DFT results

The V_Si–Liᵢ pair in Si (charge +1, spin 1, about Cs symmetry, nucleus: Si with 4 Si at 2.35 to 2.36 Å, 3.65 Å from the atom with the most spin, mean of 2 alike) was studied in HSE06 hybrid DFT (remark: the isotropic part lacks core polarization), where its eigenvalue of A(²⁹Si) closest to zero equals -5.92 MHz, its ²⁹Si principal hyperfine coupling constant (intermediate in magnitude) equals -6.16 MHz and its silicon-29 hyperfine interaction along the principal axis of strongest coupling equals -13.0 MHz.
The V_Si–Fᵢ pair in 4H-SiC (4H polytype, charge -2, spin 1/2, on the quasi-cubic site of Si, about Cs symmetry, nucleus: Si with 4 C at 1.82 to 1.90 Å, 1.82 Å from the atom with the most spin, mean of 2 alike) was studied in HSE06 hybrid DFT (remark: the isotropic part lacks core polarization), where its eigenvalue of A(²⁹Si) closest to zero equals 31.6 MHz, its ²⁹Si principal hyperfine coupling constant (intermediate in magnitude) equals 32.1 MHz and its silicon-29 hyperfine interaction along the principal axis of strongest coupling equals 33.7 MHz.
The As_Si–Mg_Si pair in quartz (SiO₂) (space group No. 154) (charge 0, spin 1/2, about C1 symmetry, nucleus: Si with 4 O at 1.61 Å, 1.61 Å from the atom with the most spin) was studied in HSE06 hybrid DFT (remark: HSE06, which gave the structure, may spread the hole too far; the isotropic part lacks core polarization), where its eigenvalue of A(²⁹Si) closest to zero equals 22.1 MHz, its ²⁹Si principal hyperfine coupling constant (intermediate in magnitude) equals 23.4 MHz and its silicon-29 hyperfine interaction along the principal axis of strongest coupling equals 24.9 MHz.
Within HSE06 hybrid DFT, the point defect Ti_Si in beta-Si₃N₄ (charge -1, spin 1/2, about Cs symmetry, nucleus: Si with 4 N at 1.67 to 1.74 Å, 3.13 Å from the atom with the most spin) (remark: the isotropic part lacks core polarization) is found to have an eigenvalue of A(²⁹Si) closest to zero of -17.8 MHz, a ²⁹Si principal hyperfine coupling constant (intermediate in magnitude) of -18.0 MHz and a silicon-29 hyperfine interaction along the principal axis of strongest coupling of -21.8 MHz.
Within HSE06 hybrid DFT, a vacancy of N next to a vacancy of Si in Si2N2O (space group Cmc21) (charge 0, spin 1/2, about C1 symmetry, nucleus: Si with 1 O at 1.63 Å and 3 N at 1.72 to 1.73 Å, 3.71 Å from the atom with the most spin) (remark: the isotropic part lacks core polarization) is found to have an eigenvalue of A(²⁹Si) closest to zero of 0.94 MHz, a ²⁹Si principal hyperfine coupling constant (intermediate in magnitude) of 1.54 MHz and a silicon-29 hyperfine interaction along the principal axis of strongest coupling of 1.90 MHz.
The point defect Siᵢ in zinc-blende Si₀.₅Ge₀.₅ (an ordered alloy, charge +1, spin 1/2, about C1 symmetry, nucleus: Si with 4 Ge at 2.39 to 2.41 Å, 3.29 Å from the atom with the most spin) was studied in HSE06 hybrid DFT (remark: this charge is never the stable one; sensitive to the k-mesh; the isotropic part lacks core polarization), where its eigenvalue of A(²⁹Si) closest to zero equals -18.8 MHz, its ²⁹Si principal hyperfine coupling constant (intermediate in magnitude) equals -19.6 MHz and its silicon-29 hyperfine interaction along the principal axis of strongest coupling equals -19.7 MHz.